Computed values

compound	case	method	remark	¹⁷⁷Hf HFC principal value Aii (lowest in magnitude) [MHz]	intermediate-magnitude principal value of the ¹⁷⁷Hf hyperfine tensor [MHz]	hafnium-177 hyperfine interaction tensor eigenvalue farthest from zero [MHz]
ferroelectric orthorhombic HfO₂	F–F defect pair (F_O–F_O), charge +1, spin 1/2, on the O site with 3 Hf at a mean 2.10 Å and the O site with 3 Hf at a mean 2.10 Å, about C1 symmetry, nucleus: Hf with 7 O at 2.05 to 2.23 Å, 3.34 Å from the atom with the most spin	HSE06	hardly checked against measurements for such a metal; this charge is never the stable one; the electron may be partly the host's own; the orbital term is left out, and may be large; the isotropic part lacks core polarization	33.6	35.8	37.1